DFT results

Zr4Ta4CuAu3 [I4mm] by PBEsol -> atomic volume 18.3 Å³/atom
cubic Zn4TeSe3 [#221] by PET-OMat-S (machine-learned potential) -> atomic volume 20.8 Å³/atom